B2GP-PLYP-D3(BJ)//ωB97X-D3(BJ) predicts that gaseous pyridazine (remark: more diffuse functions might bind the anion more; the ion is at best metastable; a dipole-bound anion wouldn't show in this basis) has an electron affinity E(optimized neutral) − E(optimized anion) of -0.13 eV.
PBEsol gives the antipolar Pbca phase of HfO$_2$ with Sc substituted on 6.25% of the cation sites and 1.56% of the O sites vacant for charge compensation (stress-free, one quasi-random Hf30Sc2O63 cell) (remark: not checked against measurements) a ΔE relative to the polar Pca2_1 phase of -13.0 meV per formula unit.
RPBE//rev-vdW-DF2 gives N$_2$_ad → 2 N_ad on Mo(111) (remark: not checked against measurements) a ΔE$_r$ (each adsorbed species calculated separately) of -1.71 eV.
r2SCAN predicts that antipolar orthorhombic (Pbca) ZrO2 with Ce on 12.5% of the cation sites, with the dopants filling adjacent cation planes in turn, normal to the polar phase's a axis (stress-free, Zr28Ce4O64 cell) (remark: not checked against measurements) has a ΔE relative to the polar Pca2_1 phase of -5.1 meV per formula unit.
ωB97M-V/SMD//B3LYP-D4 predicts that the second transition state in the aqueous cleavage of the Ge-Ge bond of GeH2(GeH3)-GeH3 (a cluster model of germanium) by NH2O⁻ (3 further explicit waters, etchant at 1 mol/L, direct path with no adduct; at this point: H transfer) has a net atomic charge of the germanium centre from intrinsic atomic orbitals of 0.68 e and an IAO-derived partial atomic charge on the Ge being displaced of -0.02 e.
r2SCAN predicts that β-Ga2O3 (C2/m) with W on 2.5% of the Ga sites (9.5×10²⁰ cm⁻³) (periodic array of neutral dopants, site beside 6 O, at the undoped r2SCAN lattice, no spin-orbit coupling) (remark: not checked against measurements; dopant states pin the Fermi level, so the carrier count is an estimate) has a theoretical mean energy of the majority-spin W d level in the gap (above the valence band edge) of 2.95 eV, a theoretical bottom of the majority-spin W d level in the gap (above the valence band edge) of 2.90 eV, a theoretical top of the majority-spin W d level in the gap (above the valence band edge) of 3.08 eV, a filling of the majority-spin W d level in the gap of 100 % and a share on W of the majority-spin W d level in the gap of 79 %.
HISS gives missing O atom near the interface of amorphous Al$_2$O$_3$ with amorphous InGaZnO$_4$ (2.5 Å into the amorphous InGaZnO4 from interface 2, total charge +1, reaction: H in the O vacancy → the vacancy + H on a nearby anion) (remark: one path at one site in one model; an end point may not be fully relaxed; may include a change elsewhere in the stack; the path dips below its start; the products have a lower arrangement; not checked against measurements) a total-energy change from initial to final state of 1.22 eV.
r2SCAN+rVV10 predicts that a Pca2_1 Hf$_{0.5}$Zr$_{0.5}$O$_2$ (010) slab in vacuum (6 cation layers) (polar axis c, Hf and Zr in alternate planes, with 1 × (O replaced by 2 Cl) on each face per 27 Å² cell) (remark: not checked against measurements) has a d_1,2 (cation layers numbered from the surface, mean of both surfaces) of 2.330 angstrom, a d_2,3 (cation layers numbered from the surface, mean of both surfaces) of 2.698 angstrom and a d_3,4 (cation layers numbered from the surface, mean of both surfaces) of 2.338 angstrom.